{"compound": "α-PbO2-type TiO2 with 2 Sc for Ti and 1 O vacancy in 8 formula units", "system": "lowest arrangement found, stress-free, space group P1", "method": "r²SCAN+rVV10", "remark": "not checked against measurements; the α-PbO2-type cell is partly reconstructed; the α-PbO2-type cell's phonons weren't tested", "mean bond length of Ti [Å]": 1.935, "effective coordination number of Ti": 5.4, "mean bond length of Sc [Å]": 2.127, "effective coordination number of Sc": 6.4}
{"compound": "rutile-structured TiO2 with Ti-site Hf substitution (1 in 8 f.u.)", "system": "pseudomorphic (101) layer on IrO2, P-1 symmetry", "method": "r²SCAN+rVV10", "remark": "not checked against measurements; for one orientation of the dopants", "mean bond length of Ti [Å]": 1.947, "shortest bond of Ti [Å]": 1.894, "effective coordination number of Ti": 5.9, "largest displacement of Ti from its ideal site [Å]": 0.10, "mean bond length of Hf [Å]": 2.047, "shortest bond of Hf [Å]": 2.027}
{"compound": "anatase TiO2 with 2 Dy for Ti and 1 O vacancy in 12 formula units", "system": "lowest arrangement found, stress-free, space group P1", "method": "r²SCAN+rVV10", "remark": "not checked against measurements; the anatase cell is partly reconstructed", "mean bond length of Ti [Å]": 1.914, "shortest bond of Ti [Å]": 1.798, "effective coordination number of Ti": 5.1, "largest displacement of Ti from its ideal site [Å]": 0.67, "mean bond length of Dy [Å]": 2.295, "shortest bond of Dy [Å]": 2.159}
{"compound": "Al/V co-substituted rutile TiO2 (1 Al and 1 V per 8 f.u., each replacing one Ti)", "system": "stress-free P1 structure, lowest-energy arrangement identified", "method": "r²SCAN+rVV10", "remark": "not checked against measurements", "mean bond length of Ti [Å]": 1.933, "shortest bond of Ti [Å]": 1.801, "effective coordination number of Ti": 5.5, "largest displacement of Ti from its ideal site [Å]": 0.24, "mean bond length of V [Å]": 1.798, "shortest bond of V [Å]": 1.714}
{"compound": "(Sc, V) co-doped TiO2 in the α-PbO2 structure (1 Sc and 1 V on Ti sites per 8 f.u.)", "system": "stress-free P1 structure, lowest-energy arrangement identified", "method": "r²SCAN+rVV10", "remark": "not checked against measurements; the α-PbO2-type cell's phonons weren't tested", "mean bond length of Ti [Å]": 1.936, "effective coordination number of Ti": 5.4, "mean bond length of V [Å]": 1.790, "effective coordination number of V": 4.4, "mean bond length of Sc [Å]": 2.079, "effective coordination number of Sc": 5.9}
{"compound": "anatase polymorph of TiO2 with 1 Mg and 2 Sb incorporated substitutionally at Ti sites for every 8 formula units", "system": "stress-free P2 structure, lowest-energy arrangement identified", "method": "r²SCAN+rVV10", "remark": "not checked against measurements", "mean bond length of Ti [Å]": 1.944, "effective coordination number of Ti": 5.7, "mean bond length of Sb [Å]": 1.971, "effective coordination number of Sb": 6, "mean bond length of Mg [Å]": 2.059, "effective coordination number of Mg": 5.9}
{"compound": "rutile-structured TiO2 with Ti-site Si substitution (1 in 8 f.u.)", "system": "epitaxial (110) film, -2% in-plane biaxial strain, C2/m symmetry", "method": "r²SCAN+rVV10", "remark": "not checked against measurements; for one orientation of the dopants", "mean bond length of Ti [Å]": 1.916, "shortest bond of Ti [Å]": 1.836, "effective coordination number of Ti": 5.6, "largest displacement of Ti from its ideal site [Å]": 0.23, "mean bond length of Si [Å]": 1.791, "shortest bond of Si [Å]": 1.774}
{"compound": "Lu-doped rutile TiO2 with 1 Lu replacing Ti and 1 interstitial H per 8 formula units", "system": "stress-free P1 structure, lowest-energy arrangement identified", "method": "r²SCAN+rVV10", "remark": "not checked against measurements", "mean bond length of Ti [Å]": 1.942, "shortest bond of Ti [Å]": 1.838, "effective coordination number of Ti": 5.5, "largest displacement of Ti from its ideal site [Å]": 0.23, "mean bond length of Lu [Å]": 2.152, "shortest bond of Lu [Å]": 2.126}
{"compound": "rutile-structured TiO2 with Ti-site Sn substitution (1 in 8 f.u.)", "system": "(001) film at -2% biaxial strain, space group Immm", "method": "r²SCAN+rVV10", "remark": "not checked against measurements; functionals give different space groups", "mean bond length of Ti [Å]": 1.945, "shortest bond of Ti [Å]": 1.909, "effective coordination number of Ti": 6, "largest displacement of Ti from its ideal site [Å]": 0.06, "mean bond length of Sn [Å]": 2.027, "shortest bond of Sn [Å]": 1.993}
{"compound": "TiO2 (rutile)", "system": "(100) film clamped to the lattice of RuO2, space group Pnn2", "method": "r²SCAN+rVV10", "remark": "not checked against measurements", "mean bond length of Ti [Å]": 1.946, "shortest bond of Ti [Å]": 1.875, "effective coordination number of Ti": 5.5, "largest displacement of Ti from its ideal site [Å]": 0.16, "largest displacement of O from its ideal site [Å]": 0.02}
{"compound": "TiO2 (rutile)", "system": "pseudomorphic (111) layer on MoO2, C2/c symmetry", "method": "r²SCAN+rVV10", "remark": "not checked against measurements", "mean bond length of Ti [Å]": 1.939, "shortest bond of Ti [Å]": 1.828, "effective coordination number of Ti": 5.4, "largest displacement of Ti from its ideal site [Å]": 0.24, "largest displacement of O from its ideal site [Å]": 0.05}
{"compound": "anatase polymorph of TiO2 with 1 Zn and 1 W incorporated substitutionally at Ti sites for every 8 formula units", "system": "energetically most favorable arrangement found, stress-free cell (P-42m)", "method": "r²SCAN+rVV10", "remark": "not checked against measurements", "mean bond length of Ti [Å]": 1.945, "effective coordination number of Ti": 5.9, "mean bond length of Zn [Å]": 2.048, "effective coordination number of Zn": 5.9, "mean bond length of W [Å]": 1.906, "effective coordination number of W": 5.8}
{"compound": "coherent rutile TiO2/SnO2 multilayer with periodic (110) stacking", "system": "m = 3 and n = 1 cation layers, stress σ = 0, P1", "method": "r²SCAN+rVV10", "remark": "not checked against measurements; the rutile cell can't hold a distortion that may lower it", "mean bond length of Ti [Å]": 1.958, "shortest bond of Ti [Å]": 1.863, "effective coordination number of Ti": 5.7, "largest displacement of Ti from its ideal site [Å]": 0.17, "mean bond length of Sn [Å]": 2.019, "shortest bond of Sn [Å]": 1.994}
{"compound": "brookite TiO2 with 2 substitutional La_Ti and 1 V_O in 16 formula units", "system": "stress-free P1 structure, lowest-energy arrangement identified", "method": "r²SCAN+rVV10", "remark": "not checked against measurements; the brookite cell is partly reconstructed; the brookite cell's phonons weren't tested", "mean bond length of Ti [Å]": 1.933, "effective coordination number of Ti": 5.4, "mean bond length of La [Å]": 2.413, "effective coordination number of La": 6.4}
{"compound": "Ga-substituted anatase TiO2 with 4 Ga on the Ti sublattice and 2 vacancies on the O sublattice per 8 f.u.", "system": "stress-free P1 structure, lowest-energy arrangement identified", "method": "r²SCAN+rVV10", "remark": "not checked against measurements; the anatase cell is probably only metastable; the anatase cell is partly reconstructed", "mean bond length of Ti [Å]": 1.922, "effective coordination number of Ti": 5.1, "mean bond length of Ga [Å]": 1.883, "effective coordination number of Ga": 4.5}
{"compound": "scandium-doped TiO2 anatase with interstitial hydrogen (2 Sc in place of Ti and 2 H_int in 8 formula units)", "system": "energetically most favorable arrangement found, stress-free cell (P-1)", "method": "r²SCAN+rVV10", "remark": "not checked against measurements", "mean bond length of Ti [Å]": 1.939, "shortest bond of Ti [Å]": 1.833, "effective coordination number of Ti": 5.6, "largest displacement of Ti from its ideal site [Å]": 0.24, "mean bond length of Sc [Å]": 2.077, "shortest bond of Sc [Å]": 2.029}
{"compound": "rutile TiO2 supercell (12 formula units) containing 1 oxygen vacancy and 1 Be substituting for Ti", "system": "stress-free P1 structure, lowest-energy arrangement identified", "method": "r²SCAN+rVV10", "remark": "not checked against measurements", "mean bond length of Ti [Å]": 1.935, "shortest bond of Ti [Å]": 1.747, "effective coordination number of Ti": 5.5, "largest displacement of Ti from its ideal site [Å]": 0.37, "mean bond length of Be [Å]": 1.559, "shortest bond of Be [Å]": 1.527}
{"compound": "TiO2 (rutile)", "system": "(100) film clamped to the lattice of RhO2, space group Pnn2", "method": "r²SCAN+rVV10", "remark": "not checked against measurements", "mean bond length of Ti [Å]": 1.950, "shortest bond of Ti [Å]": 1.883, "effective coordination number of Ti": 5.6, "largest displacement of Ti from its ideal site [Å]": 0.14, "largest displacement of O from its ideal site [Å]": 0.03}
{"compound": "anatase cell of 16 TiO2 units in which aluminum replaces 1 of the titanium atoms and fluorine replaces 1 of the oxygen atoms", "system": "lowest-energy configuration found, zero stress, space group Pm", "method": "r²SCAN+rVV10", "remark": "not checked against measurements", "mean bond length of Ti [Å]": 1.941, "effective coordination number of Ti": 5.9, "mean bond length of Al [Å]": 1.887, "effective coordination number of Al": 6}
{"compound": "anatase TiO2 with 1 Sr for Ti and 2 interstitial H in 8 formula units", "system": "lowest arrangement found, stress-free, space group P2", "method": "r²SCAN+rVV10", "remark": "not checked against measurements", "mean bond length of Ti [Å]": 1.931, "effective coordination number of Ti": 5.6, "mean bond length of Sr [Å]": 2.468, "effective coordination number of Sr": 5.9, "mean bond length of H [Å]": 0.974, "effective coordination number of H": 1}
{"compound": "α-PbO2-type TiO2 with 2 La for Ti and 1 Mo for Ti in 8 formula units", "system": "lowest arrangement found, stress-free, space group P1", "method": "r²SCAN+rVV10", "remark": "not checked against measurements; the α-PbO2-type cell is partly reconstructed; the α-PbO2-type cell's phonons weren't tested", "mean bond length of Ti [Å]": 1.925, "effective coordination number of Ti": 5, "mean bond length of Mo [Å]": 1.869, "effective coordination number of Mo": 4.9, "mean bond length of La [Å]": 2.461, "effective coordination number of La": 7.6}
{"compound": "a (110) superlattice of rutile TiO2 and ZrO2", "system": "1 and 1 cation planes in turn, stress-free, space group Pc", "method": "r²SCAN+rVV10", "remark": "not checked against measurements", "mean bond length of Ti [Å]": 1.940, "shortest bond of Ti [Å]": 1.801, "effective coordination number of Ti": 4.9, "largest displacement of Ti from its ideal site [Å]": 0.26, "mean bond length of Zr [Å]": 2.075, "shortest bond of Zr [Å]": 2.054}
{"compound": "anatase cell of 8 TiO2 units in which indium replaces 2 of the titanium atoms and chlorine replaces 2 of the oxygen atoms", "system": "stress-free Cm structure, most stable atomic arrangement found", "method": "r²SCAN+rVV10", "remark": "not checked against measurements; the anatase cell is probably only metastable", "mean bond length of Ti [Å]": 1.892, "shortest bond of Ti [Å]": 1.774, "effective coordination number of Ti": 4.7, "largest displacement of Ti from its ideal site [Å]": 0.58, "mean bond length of In [Å]": 2.147, "shortest bond of In [Å]": 2.090}
{"compound": "Ge-doped anatase TiO2 (1 Ge replacing Ti per 16 f.u.)", "system": "space group P-4m2, zero stress", "method": "r²SCAN+rVV10", "remark": "not checked against measurements", "mean bond length of Ti [Å]": 1.944, "shortest bond of Ti [Å]": 1.918, "effective coordination number of Ti": 6, "largest displacement of Ti from its ideal site [Å]": 0.04, "mean bond length of Ge [Å]": 1.897, "shortest bond of Ge [Å]": 1.892}
{"compound": "anatase polymorph of TiO2 with 2 Y and 1 Mo incorporated substitutionally at Ti sites for every 8 formula units", "system": "stress-free P1 structure, lowest-energy arrangement identified", "method": "r²SCAN+rVV10", "remark": "not checked against measurements; the anatase cell is partly reconstructed", "mean bond length of Ti [Å]": 1.927, "shortest bond of Ti [Å]": 1.840, "effective coordination number of Ti": 5.5, "largest displacement of Ti from its ideal site [Å]": 0.78, "mean bond length of Y [Å]": 2.297, "shortest bond of Y [Å]": 2.175}
{"compound": "anatase TiO2 with 4 Al for Ti and 2 O vacancies in 12 formula units", "system": "lowest arrangement found, stress-free, space group C2/c", "method": "r²SCAN+rVV10", "remark": "not checked against measurements", "mean bond length of Ti [Å]": 1.906, "effective coordination number of Ti": 5.2, "mean bond length of Al [Å]": 1.833, "effective coordination number of Al": 4.8}
{"compound": "anatase TiO2 supercell of 8 formula units with 2 Ti replaced by La and 1 O vacancy", "system": "stress-free P1 structure, lowest-energy arrangement identified", "method": "r²SCAN+rVV10", "remark": "not checked against measurements; the anatase cell is probably only metastable; the anatase cell is partly reconstructed", "mean bond length of Ti [Å]": 1.880, "effective coordination number of Ti": 4.7, "mean bond length of La [Å]": 2.434, "effective coordination number of La": 6.3}
{"compound": "coherent rutile TiO2/GeO2 multilayer with periodic (100) stacking", "system": "1 and 1 cation planes in turn, stress-free, space group Cmmm", "method": "r²SCAN+rVV10", "remark": "not checked against measurements", "mean bond length of Ti [Å]": 1.944, "shortest bond of Ti [Å]": 1.929, "effective coordination number of Ti": 6, "largest displacement of Ti from its ideal site [Å]": 0.00, "mean bond length of Ge [Å]": 1.899, "shortest bond of Ge [Å]": 1.894}
{"compound": "defective TiO2 (structure type α-PbO2) with 1 O missing and 2 Ti substituted by Lu in 12 f.u.", "system": "stress-free P1 structure, lowest-energy arrangement identified", "method": "r²SCAN+rVV10", "remark": "not checked against measurements; the α-PbO2-type cell is partly reconstructed; the α-PbO2-type cell's phonons weren't tested", "mean bond length of Ti [Å]": 1.921, "effective coordination number of Ti": 5.2, "mean bond length of Lu [Å]": 2.197, "effective coordination number of Lu": 6.1}
{"compound": "rutile TiO2", "system": "(001) film strained 50% of the way to the lattice of IrO2, space group P42/mnm", "method": "r²SCAN+rVV10", "remark": "not checked against measurements", "mean bond length of Ti [Å]": 1.947, "shortest bond of Ti [Å]": 1.946, "effective coordination number of Ti": 6, "largest displacement of Ti from its ideal site [Å]": 0.00, "largest displacement of O from its ideal site [Å]": 0.01}
{"compound": "the 180° domain wall on (100) in tetragonal BaTiO3", "system": "at -2% biaxial strain across the polar axis", "method": "r²SCAN+rVV10", "mean bond length of Ti (inside a domain) [Å]": 2.001, "mean bond length of Ba (inside a domain) [Å]": 2.825, "mean bond length of Ti (at the wall) [Å]": 2.001, "mean bond length of Ba (at the wall) [Å]": 2.825, "mean bond length of Ba (at the moving wall's transition state) [Å]": 2.823, "mean bond length of Ti (at the moving wall's transition state) [Å]": 1.993}
{"compound": "rutile TiO2 with 2 Al for Ti and 2 Sb for Ti in 8 formula units", "system": "lowest arrangement found, stress-free, space group Cmmm", "method": "r²SCAN+rVV10", "remark": "not checked against measurements", "mean bond length of Ti [Å]": 1.951, "shortest bond of Ti [Å]": 1.903, "effective coordination number of Ti": 5.9, "largest displacement of Ti from its ideal site [Å]": 0.07, "mean bond length of Al [Å]": 1.918, "shortest bond of Al [Å]": 1.902}